SrLaIr2Ga2 (P-3m1) was studied in r2SCAN meta-GGA, where its mean atomic volume equals 23.0 Å^3/atom. Within r2SCAN meta-GGA, orthorhombic CaPtGa2Al (Imm2, no. 44) is found to have a mean atomic volume of 19.2 Å^3/atom. Within r2SCAN meta-GGA, monoclinic Sr3EuHf4O12 (Pm, no. 6) is found to have a mean atomic volume of 13.6 Å^3/atom. tetragonal Pt5GaSb (P4/mmm, no. 123) was studied in r2SCAN meta-GGA, where its mean atomic volume equals 16.8 Å^3/atom. orthorhombic CeP6N12H4 (Fmm2, no. 42) was studied in r2SCAN meta-GGA, where its mean atomic volume equals 10.8 Å^3/atom. Within r2SCAN meta-GGA, cubic Ag4InBi (F-43m, no. 216) is found to have a mean atomic volume of 20.9 Å^3/atom. Ru2O5 (C2/m) was studied in r2SCAN meta-GGA, where its mean atomic volume equals 12.4 Å^3/atom. Within r2SCAN meta-GGA, rhombohedral MgZr2Al3 (R-3m, no. 166) is found to have a mean atomic volume of 18.5 Å^3/atom.